Within HSE06 on r2SCAN geometries, an O atom (bonded to 1 In, 1 Ga and 2 Zn; to 1 In, 2 Ga and 1 Zn without the defect; 2.18 Å from the defect) at an O vacancy holding one H (charge +1; as H on metal; the missing O was bonded to 1 In, 1 Ga and 2 Zn; nearest metals Ga at 1.9 Å, Zn at 2.3 Å, Zn at 2.4 Å, In at 2.5 Å and Zn at 3.2 Å) in amorphous InGaZnO4 (remark: such values missed their lab check; a learned potential made the glass) is found to have an oxygen-17 quadrupolar coupling C_Q of 3.46 MHz.